{"formula": "V3AuC2", "sg": "R-3m", "case": "(0001) surface", "xc": "r2SCAN", "work function [eV]": 4.94}
{"formula": "BaSrLaAlO5", "sg": "Ima2", "xc": "r²SCAN+U, at the ground state's structure", "estimated depth of Ce³⁺'s 5d level below the conduction band [eV]": 0.74}
{"formula": "zvyagintsevite (Pd3Pb)", "case": "(111) surface plane", "xc": "r2SCAN", "surface energy [J/m²]": 1.12}
{"formula": "Cd13TeS12", "sg": "R-3", "xc": "r²SCAN+rVV10", "formation energy [eV per atom]": -0.70}